Simulation summary

Compound & Space group & Case & Functional & Result \\
\hline
ZrW2TiSi4 & Pm & -0.75% biaxial strain in the (001) plane & GGA-PBE & average DOS within approximately ±0.2 eV of the Fermi level 0.677 states/eV per atom; E$_{strained}$ − E$_{unstrained}$ 1.669 meV/atom; average in-plane stress (σ$_{xx}$ + σ$_{yy}$)/2 (tensile > 0) -2.307 GPa \\
SbPbAsO$_{6}$ & #149 & - & GGA-PBE & cell parameter a 5.180 angstrom; unit-cell edge length c 5.504 angstrom; crystallographic density D$_{x}$ 6.490 g cm⁻³; mean nearest-neighbour (NN) spacing 1.977 angstrom \\